First-principles data

When a (010) slab of La$_2$LiO$_3$H (space group Immm) (7.5 Å thin film) is calculated with PBEsol, the VBM depth below vacuum is 4.24 eV.
When a (001) slab of BaSn$_2$Te$_3$ (barium tin telluride) (space group C2/c) (8.7 Å thin film) is calculated with r²SCAN, the VBM depth below vacuum is 4.60 eV.
When a (001) slab of Rh$_2$WO$_6$ (rhodium tungsten oxide) (space group P4$_2$/mnm) (9.0 Å thin film) is calculated with r²SCAN+SOC, the VBM depth below vacuum is 4.32 eV.
When a nanosheet of InLiI$_4$O$_{12}$ is calculated with PBEsol, the VBM depth below vacuum is 6.93 eV.